Within r2SCAN+rVV10, MgCaSr2Se4 [P2/m] is found to have a band gap pressure coefficient of -48.2 meV/GPa, a computed band-gap deformation potential dE_g/d ln V of 2.53 eV, a computed hydrostatic deformation potential of the lowest direct gap (dE/d ln V) of 2.47 eV and a modulus of hydrostatic compression of 52.5 GPa.

Y3PrS6 [P2_1/m] was studied in r²SCAN (remark: 4f levels left out), where its band gap pressure coefficient equals -35.8 meV/GPa, its computed band-gap deformation potential dE_g/d ln V equals 2.70 eV, its computed hydrostatic deformation potential of the lowest direct gap (dE/d ln V) equals 2.70 eV and its modulus of hydrostatic compression equals 75.4 GPa.

Within r2SCAN+rVV10, Hg3AsSe4Br [P63mc] is found to have a band gap pressure coefficient of -50.3 meV/GPa, a computed band-gap deformation potential dE_g/d ln V of 1.34 eV, a computed hydrostatic deformation potential of the lowest direct gap (dE/d ln V) of -0.36 eV and a modulus of hydrostatic compression of 26.6 GPa.

Within r²SCAN, Zr3K2OF12 [R-3m] is found to have a band gap pressure coefficient of 46.4 meV/GPa, a computed band-gap deformation potential dE_g/d ln V of -2.58 eV, a computed hydrostatic deformation potential of the lowest direct gap (dE/d ln V) of -2.61 eV and a modulus of hydrostatic compression of 55.7 GPa.

CuY2O4 [Cmce] was studied in r²SCAN, where its band gap pressure coefficient equals -15.6 meV/GPa, its computed band-gap deformation potential dE_g/d ln V equals 2.21 eV, its computed hydrostatic deformation potential of the lowest direct gap (dE/d ln V) equals -1.61 eV, its d ln μ/d ln V of the magnetic moment μ equals 0.48 and its modulus of hydrostatic compression equals 142 GPa.

Ca8N4S [F-43m] was studied in r²SCAN, where its band gap pressure coefficient equals 7.3 meV/GPa, its computed band-gap deformation potential dE_g/d ln V equals -0.40 eV, its computed hydrostatic deformation potential of the lowest direct gap (dE/d ln V) equals -0.40 eV and its modulus of hydrostatic compression equals 54.6 GPa.

Within r²SCAN, LaZr9O20 [P1] is found to have a band gap pressure coefficient of -1.3 meV/GPa, a computed band-gap deformation potential dE_g/d ln V of 0.25 eV and a modulus of hydrostatic compression of 197 GPa.

AgVS2O8 [C2/m] was studied in r2SCAN+U, where its band gap pressure coefficient equals -4.0 meV/GPa, its computed band-gap deformation potential dE_g/d ln V equals 0.13 eV, its computed hydrostatic deformation potential of the lowest direct gap (dE/d ln V) equals 0.13 eV, its d ln μ/d ln V of the magnetic moment μ equals 0.04 and its modulus of hydrostatic compression equals 31.3 GPa.

C9H7FO2S [P-1] was studied in r2SCAN+rVV10, where its band gap pressure coefficient equals -169 meV/GPa, its computed band-gap deformation potential dE_g/d ln V equals 2.10 eV, its computed hydrostatic deformation potential of the lowest direct gap (dE/d ln V) equals 1.23 eV and its modulus of hydrostatic compression equals 12.4 GPa.

GaMnCuS3 [Cm] was studied in r²SCAN, where its band gap pressure coefficient equals 55.1 meV/GPa, its computed band-gap deformation potential dE_g/d ln V equals -4.14 eV, its computed hydrostatic deformation potential of the lowest direct gap (dE/d ln V) equals -4.12 eV, its d ln μ/d ln V of the magnetic moment μ equals 0.17 and its modulus of hydrostatic compression equals 75.1 GPa.

Within r2SCAN+rVV10, InK2RbBr4 [P2/m] is found to have a band gap pressure coefficient of -71.2 meV/GPa, a computed band-gap deformation potential dE_g/d ln V of 1.29 eV, a computed hydrostatic deformation potential of the lowest direct gap (dE/d ln V) of 1.19 eV and a modulus of hydrostatic compression of 18.1 GPa.

Cs2TlFeF6 [Fm-3m] was studied in r2SCAN+U, where its band gap pressure coefficient equals -120 meV/GPa, its computed band-gap deformation potential dE_g/d ln V equals 4.88 eV, its computed hydrostatic deformation potential of the lowest direct gap (dE/d ln V) equals 4.88 eV, its d ln μ/d ln V of the magnetic moment μ equals 0.02 and its modulus of hydrostatic compression equals 40.6 GPa.

Within r²SCAN, CuNdS2 [P2_1/c] (remark: 4f levels left out) is found to have a band gap pressure coefficient of 3.9 meV/GPa, a computed band-gap deformation potential dE_g/d ln V of -0.31 eV, a computed hydrostatic deformation potential of the lowest direct gap (dE/d ln V) of -0.31 eV and a modulus of hydrostatic compression of 79.8 GPa.

Within r²SCAN, SrSnN2 [I-42d] is found to have a band gap pressure coefficient of 20.6 meV/GPa, a computed band-gap deformation potential dE_g/d ln V of -1.60 eV, a computed hydrostatic deformation potential of the lowest direct gap (dE/d ln V) of -1.60 eV and a modulus of hydrostatic compression of 78.1 GPa.

CsRb2PdF5 [P4/mbm] was studied in r²SCAN, where its band gap pressure coefficient equals 21.1 meV/GPa, its computed band-gap deformation potential dE_g/d ln V equals -0.59 eV, its computed hydrostatic deformation potential of the lowest direct gap (dE/d ln V) equals -0.64 eV and its modulus of hydrostatic compression equals 28.1 GPa.

Within r2SCAN+rVV10, AuAgBaTe2 [Cmme] is found to have a band gap pressure coefficient of -82.1 meV/GPa, a computed band-gap deformation potential dE_g/d ln V of 3.41 eV, a computed hydrostatic deformation potential of the lowest direct gap (dE/d ln V) of 2.06 eV and a modulus of hydrostatic compression of 41.6 GPa.

Within r²SCAN, Hf2ON2 [P1] is found to have a band gap pressure coefficient of -6.4 meV/GPa, a computed band-gap deformation potential dE_g/d ln V of 1.43 eV, a computed hydrostatic deformation potential of the lowest direct gap (dE/d ln V) of 0.99 eV and a modulus of hydrostatic compression of 225 GPa.

Within r²SCAN, AgPF6 [Fm-3m] is found to have a band gap pressure coefficient of -58.0 meV/GPa, a computed band-gap deformation potential dE_g/d ln V of 1.80 eV, a computed hydrostatic deformation potential of the lowest direct gap (dE/d ln V) of 1.79 eV and a modulus of hydrostatic compression of 31.1 GPa.

Rb2Fe(SO4)2·6H2O [P2_1/c] was studied in r2SCAN+U, where its band gap pressure coefficient equals -5.7 meV/GPa, its computed band-gap deformation potential dE_g/d ln V equals 0.15 eV, its computed hydrostatic deformation potential of the lowest direct gap (dE/d ln V) equals 0.15 eV, its d ln μ/d ln V of the magnetic moment μ equals 0.00 and its modulus of hydrostatic compression equals 25.9 GPa.

Within r2SCAN+rVV10, C8H22Al2F2N2O8P2 [P-1] is found to have a band gap pressure coefficient of 169 meV/GPa, a computed band-gap deformation potential dE_g/d ln V of -3.21 eV, a computed hydrostatic deformation potential of the lowest direct gap (dE/d ln V) of -3.32 eV and a modulus of hydrostatic compression of 19.0 GPa.

Within r²SCAN, BaBPO5 [P3_121] is found to have a band gap pressure coefficient of 62.5 meV/GPa, a computed band-gap deformation potential dE_g/d ln V of -5.50 eV, a computed hydrostatic deformation potential of the lowest direct gap (dE/d ln V) of -5.50 eV and a modulus of hydrostatic compression of 88.1 GPa.

V5Tl3O14 [P31m] was studied in r²SCAN, where its band gap pressure coefficient equals -146 meV/GPa, its computed band-gap deformation potential dE_g/d ln V equals 3.80 eV, its computed hydrostatic deformation potential of the lowest direct gap (dE/d ln V) equals 3.64 eV and its modulus of hydrostatic compression equals 26.0 GPa.

Mo2ZnO7 [P2_1] was studied in r²SCAN, where its band gap pressure coefficient equals -340 meV/GPa, its computed band-gap deformation potential dE_g/d ln V equals 1.89 eV, its computed hydrostatic deformation potential of the lowest direct gap (dE/d ln V) equals 1.42 eV and its modulus of hydrostatic compression equals 5.6 GPa.

GaRb3Sb2 [Ibam] was studied in r2SCAN+rVV10, where its band gap pressure coefficient equals 176 meV/GPa, its computed band-gap deformation potential dE_g/d ln V equals -2.50 eV, its computed hydrostatic deformation potential of the lowest direct gap (dE/d ln V) equals -2.54 eV and its modulus of hydrostatic compression equals 14.2 GPa.

Within r²SCAN, BaKSbO4 [I4mm] is found to have a band gap pressure coefficient of 71.3 meV/GPa, a computed band-gap deformation potential dE_g/d ln V of -6.84 eV, a computed hydrostatic deformation potential of the lowest direct gap (dE/d ln V) of -7.17 eV and a modulus of hydrostatic compression of 96.0 GPa.

Mg5BaAs4 [P-3m1] was studied in r²SCAN, where its band gap pressure coefficient equals -27.5 meV/GPa, its computed band-gap deformation potential dE_g/d ln V equals 1.47 eV, its computed hydrostatic deformation potential of the lowest direct gap (dE/d ln V) equals -3.43 eV and its modulus of hydrostatic compression equals 53.7 GPa.

Within r²SCAN, ScLa2SbO7 [Imma] is found to have a band gap pressure coefficient of 36.0 meV/GPa, a computed band-gap deformation potential dE_g/d ln V of -6.01 eV, a computed hydrostatic deformation potential of the lowest direct gap (dE/d ln V) of -6.06 eV and a modulus of hydrostatic compression of 167 GPa.

MgAg2P2S6 [C2/c] was studied in r2SCAN+rVV10, where its band gap pressure coefficient equals 36.9 meV/GPa, its computed band-gap deformation potential dE_g/d ln V equals -1.27 eV, its computed hydrostatic deformation potential of the lowest direct gap (dE/d ln V) equals -1.42 eV and its modulus of hydrostatic compression equals 34.5 GPa.

V4CoNiO12 [P1] was studied in r2SCAN+U, where its band gap pressure coefficient equals -25.1 meV/GPa, its computed band-gap deformation potential dE_g/d ln V equals 1.67 eV, its computed hydrostatic deformation potential of the lowest direct gap (dE/d ln V) equals 1.49 eV, its d ln μ/d ln V of the magnetic moment μ equals -0.04 and its modulus of hydrostatic compression equals 66.7 GPa.

Mn2NiO8 [P-3] was studied in r2SCAN+U+rVV10, where its band gap pressure coefficient equals -95.8 meV/GPa, its computed band-gap deformation potential dE_g/d ln V equals 2.49 eV, its computed hydrostatic deformation potential of the lowest direct gap (dE/d ln V) equals 2.04 eV, its d ln μ/d ln V of the magnetic moment μ equals -0.14 and its modulus of hydrostatic compression equals 26.0 GPa.

Within r²SCAN, Sr(BrO3)2·H2O [C2/c] is found to have a band gap pressure coefficient of -54.6 meV/GPa, a computed band-gap deformation potential dE_g/d ln V of 1.98 eV, a computed hydrostatic deformation potential of the lowest direct gap (dE/d ln V) of 1.80 eV and a modulus of hydrostatic compression of 36.3 GPa.

Within r²SCAN, EuLi2SiO4 [P3_121] is found to have a band gap pressure coefficient of -10.5 meV/GPa, a computed band-gap deformation potential dE_g/d ln V of 1.03 eV, a computed hydrostatic deformation potential of the lowest direct gap (dE/d ln V) of 1.03 eV, a d ln μ/d ln V of the magnetic moment μ of 0.01 and a modulus of hydrostatic compression of 97.4 GPa.